crystal	theory	remark	result
Ca0.6Ta0.4O1.6 gate dielectric on 4H-SiC	dielectric-dependent PBE0	a learned potential made the glass	calculated insulator bandgap E_g 6.44 eV
Fm-3m MgS(100) on Pnma YCrO3(100), fit 2	r²SCAN+rVV10	-	work of separation W_sep 0.949 J/m^2; closest atomic contact across the interface 2.07 Å; interface dipole 0.194 eV
CaB2O4(001) deposited on TiNiSn(110)	r²SCAN+rVV10	-	work of separation W_sep 0.786 J/m^2; closest atomic contact across the interface 1.95 Å; interface dipole -1.55 eV
I41/amd Zr9S2(001) on Fm-3m CoSi2(111)	r²SCAN+rVV10	-	work of separation W_sep 4.20 J/m^2; closest atomic contact across the interface 2.53 Å; contact potential difference -1.56 eV
SrTiN2(001) grown on AlGaAs2(001) [zincblende (100)]	r²SCAN+rVV10 with HSE06 band edges	-	ΔE_v (film relative to the substrate) -1.01 eV; ΔE_c (film relative to the substrate) -0.846 eV
HfO2–TiV interface	r2SCAN meta-GGA	a learned potential made the glass	vacuum WF of the gate electrode with the dielectric removed 3.71 eV; work of adhesion W_ad for rigid separation 3.88 J/m^2
Yb on top of Cd2SeTe(001)	r²SCAN with HSE06 band edges	this method failed a lab check: a barrier's change between two contacts on one III–V crystal; this method failed a lab check: a barrier's change between two nitrides or other such compounds on Si or Ge	n-SBH -0.447 eV; p-SBH 1.54 eV
Pnma CaZrO3(010) on I-42d MgSiAs2(100)	r²SCAN+rVV10 with HSE06 band edges	-	ΔE_v (film relative to the substrate) -3.17 eV; ΔE_c (film relative to the substrate) 0.705 eV
NbSb2(001) deposited on LuN(100)	r²SCAN+rVV10	-	closest atomic contact across the interface 2.02 Å; interface dipole 0.994 eV
V2AlC(10-10) deposited on TiO2(110) [P4_2/mnm]	r²SCAN+rVV10	this method failed a lab check: work of separation	work of separation W_sep 1.29 J/m^2
CaBr2(100) grown on BaSiO3(001)	r²SCAN+rVV10 with HSE06 band edges	-	ΔE_v (film relative to the substrate) -0.168 eV; ΔE_c (film relative to the substrate) -0.743 eV
NbAs(101) deposited on SrGa2Te4(010)	r²SCAN+rVV10	-	closest atomic contact across the interface 2.80 Å; interface dipole 1.34 eV